With DFT-PBEsol, we obtain for the Bi impurity on the (111) surface of copper (Cu) (Fm-3m) (unreconstructed, with the A step (close-packed, with a square microfacet), on the vicinal (557) surface with terraces 12.4 Å wide, one Bi per 7.6 Å of step, with Bi as an adatom on the terrace, in an fcc hollow) a height above the unrelaxed terrace of 2.04 Å and a shortest Bi-Cu distance of 2.59 Å.